DFT results

| Crystal | Space group | System | Method | Remark | Isotropic ⁶⁹Ga hyperfine coupling a [MHz] | Axial ⁶⁹Ga hyperfine coupling b (A∥ = a + 2b) [MHz] |
|---|---|---|---|---|---|---|
| GaN | - | Li_Ga-In_Ga, charge -1, spin 1/2, about Cs symmetry, nucleus: Ga with 4 N at 1.93 to 1.97 Å, 1.94 Å from the atom with the most spin | DD-PBE0 on HSE06 geometries | the isotropic part lacks core polarization | -86.3 | -0.35 |
| beta-Ga2O3 | C2/m, monoclinic | S_O-In_Ga, charge +1, spin 1/2, on the O site with 3 Ga at a mean 1.91 Å and the Ga site with 6 O at a mean 2.00 Å, about C1 symmetry, nucleus: Ga with 6 O at 1.92 to 2.06 Å, 3.17 Å from the atom with the most spin | HSE06 | this charge is never the stable one; the isotropic part lacks core polarization | -27.3 | -0.48 |
| GaAs | - | Ga_As-Ga_As, charge -1, spin 1/2, about C1 symmetry, nucleus: Ga with 4 As at 2.44 to 2.46 Å, 6.13 Å from the atom with the most spin | r2SCAN on HSE06 geometries | sensitive to the k-mesh; the isotropic part lacks core polarization; in a test radical the isotropic part was over 25% off the all-electron value | 53.8 | 10.7 |